DFT results

Within MACE-MPA-0 (machine-learned potential), Mn₂Fe₅In in I4/mmm (lattice parameters set to Mn₂Fe₅Al values) is found to have a bulk modulus B of 205 GPa.
MoPd₃ in P6₃/mmc was studied in EAM (force field), where its C44 equals 25.43 GPa, its Poisson's ratio νH in the Hill approximation equals 0.394, its longitudinal acoustic velocity (polycrystalline average) equals 4.240 km s⁻¹, its transverse wave speed cT in a polycrystalline solid equals 1.775 km s⁻¹ and its Debye temperature from elastic wave velocities equals 239.1 K.
USn in R3̄m (+1.6% [0001] uniaxial strain) was studied in PBEsol, where its wavenumber of the lowest-lying optical phonon at the Brillouin zone centre (negative if imaginary) equals 56.89 cm-1.
Within MACE-MPA-0 (machine-learned potential), CGeSi₃ in C2/m (under 4 GPa pressure) is found to have an atomic volume of 15.8 Å^3/atom.
InScZnO₄ in R3m was studied in B3LYP, where its computed smallest direct gap equals 3.829 eV.
Within r2SCAN, Ba₂OsN₂ in I4/mmm is found to have a computed bandgap energy of 0.34 eV.
magnesium sulphide (MgS) in P4₂/mnm was studied in r2SCAN+D3(BJ) (remark: doubtful: it includes the strain energy of another functional's geometry), where its formation energy per atom equals -1.69 eV per atom. When MgS (Fm-3m) is measured, the formation enthalpy is -346 kJ/mol (298.15 K).
Within PBEsol, ordered AlP₀.₂As₀.₆Sb₀.₂ in C2 (ordered, space group C2, 50% unlike pairs) (remark: doubtful) is found to have an ε(0) of 11.9.
Nb₄GaS₈ in F4̄3m (under 8 GPa pressure) was studied in LAK, where its density of electronic states g(E) within roughly 0.4 eV on either side of the Fermi level equals 0.456 states/eV per atom.
RuAgCu₂ in P2/m ((001) in-plane biaxial strain of +2.4%) was studied in r2SCAN, where its atomic volume equals 14.0 Å^3/atom.
Hg₂PoTe in P4/mmm (+3% [110] uniaxial strain) was studied in r2SCAN, where its mean lateral strain ε_lat equals -0.753 %.
ZnNi₃S₄ in P4̄3m was studied in PBEsol (remark: without LO-TO splitting), where its highest optical phonon frequency at Γ equals 337 cm-1.